Q: What does rev-vdW-DF2 give for a sheet of Nb2Sn3S10 (C2/m) (1 layer)?
A: The E_f is -0.6 eV atom⁻¹.

Q: What does DFT-HSE06 give for CoFCl (P2₁/m) (remark: doubtful: it includes the strain energy of another functional's geometry)?
A: The E_f is -1.9 eV atom⁻¹.

Q: What does DFT-PBEsol give for Ag4Au4Al (Cm)?
A: The E_f is -0.1 eV atom⁻¹.

Q: What does PET-MAD-S 1.6+D3(BJ) (machine-learned potential) give for SnMgAt₄ (C2/m)?
A: The E_f is -0.8 eV atom⁻¹.

Q: What does PBEsol+D3(BJ) give for HgAgLiSiSe₄ (Pc) (remark: doubtful: it includes the strain energy of another functional's geometry)?
A: The E_f is -0.4 eV atom⁻¹.

Q: What does PET-MAD-S 1.6 (machine-learned potential) give for Ti3PN (Cmcm)?
A: The E_f is -1.5 eV atom⁻¹.

Q: What does MACE-MPA-0 (machine-learned potential) give for AlIr₂Pt₃ (Cmmm)?
A: The E_f is -0.3 eV atom⁻¹.

Q: What does rVV10 give for V₂Pd₃S₈ (P3̄m1)?
A: The E_f is -0.7 eV atom⁻¹.

Task: estimate the DFT-PBEsol result for Ti4Ta3VN4 (I4mm).
Answer: E_f -1.2 eV atom⁻¹

Q: What does r2SCAN+rVV10 give for SnGe₇Te₄ (Cm)?
A: The E_f is 0.0 eV atom⁻¹.

Task: estimate the SevenNet-0 (machine-learned potential) result for HfZnO₃ (R3̄).
Answer: E_f -2.6 eV atom⁻¹

Q: What does DFT-PBEsol give for SnCu₃ (I4/mmm)?
A: The E_f is 0.0 eV atom⁻¹.
In experiments on SnCu3 (phase not stated), the formation enthalpy is -8 kcal/mol, or -0.0867 eV/atom.

Q: What does r2SCAN+D4 give for Al₂In₃P₄Sb (R3m) (remark: doubtful: it includes the strain energy of another functional's geometry)?
A: The E_f is -0.4 eV atom⁻¹.

Task: estimate the r2SCAN+rVV10 result for β-Sr₂SiO₄.
Answer: E_f -3.4 eV atom⁻¹
In experiments on it, the formation enthalpy is -2329 kJ/mol, or -3.448 eV/atom (monoclinic).

Task: estimate the r2SCAN+SOC result for Pt₄Ta (I4/m).
Answer: E_f -0.6 eV atom⁻¹

Q: What does DFT (LDA) give for CuRbO₂ (Cmcm) (remark: doubtful: it includes the strain energy of another functional's geometry)?
A: The E_f is -1.1 eV atom⁻¹.

Task: estimate the PBEsol+D3(BJ) result for Sn2SeSO10 (C2) (remark: doubtful: it includes the strain energy of another functional's geometry).
Answer: E_f -1.3 eV atom⁻¹

Task: estimate the MACE-MPA-0 (machine-learned potential) result for Al₂InSc₂N₅ (Imm2).
Answer: E_f -1.1 eV atom⁻¹

Q: What does DFT-HSE06 give for Cd3S2Te (P63mc)?
A: The E_f is -0.7 eV atom⁻¹.

Task: estimate the PBEsol+D3(BJ) result for SrTeF₆ (C2/m) (remark: doubtful: it includes the strain energy of another functional's geometry).
Answer: E_f -2.8 eV atom⁻¹

Task: estimate the DFT-r2SCAN result for Al₆NiTi (C2).
Answer: E_f -0.3 eV atom⁻¹

Q: What does DFT-PBEsol give for Ba₂Li₄As₃P (Amm2)?
A: The E_f is -0.9 eV atom⁻¹.

Q: What does r2SCAN+SOC give for InPd₂SbBi (C2/m) (remark: doubtful: it includes the strain energy of another functional's geometry)?
A: The E_f is -0.3 eV atom⁻¹.

Q: What does DFT-r2SCAN give for VMg₄O₅ (I4/m) (remark: not the ground state)?
A: The E_f is -2.8 eV atom⁻¹.

Task: estimate the DFT-PBEsol result for NiTi₂ZrSi₄ (Pm).
Answer: E_f -0.7 eV atom⁻¹

Q: What does DFT-PBEsol give for Ni₅MgTe₆ (P3̄1m)?
A: The E_f is -0.2 eV atom⁻¹.

Q: What does DFT-HSE06 give for SnVTi₂ (P4/mmm) (remark: doubtful: it includes the strain energy of another functional's geometry)?
A: The E_f is -0.3 eV atom⁻¹.

Task: estimate the r2SCAN+D3(BJ) result for Ca2Rh2SnSiN2 (P21/m).
Answer: E_f -0.9 eV atom⁻¹

Q: What does DFT (LDA) give for MnCrVTi (F4̄3m) (remark: doubtful: it includes the strain energy of another functional's geometry)?
A: The E_f is -0.1 eV atom⁻¹.

Task: estimate the r2SCAN+D3(BJ) result for a 2D sheet of GaIn₃TeSe₃ (Pm) (thickness 1 layer).
Answer: E_f -0.5 eV atom⁻¹

Q: What does BEEF-vdW give for LaYSbBi (R3m)?
A: The E_f is -1.1 eV atom⁻¹.

Task: estimate the DFT-r2SCAN result for BeCd₅S₃Te₃ (Cm).
Answer: E_f -0.7 eV atom⁻¹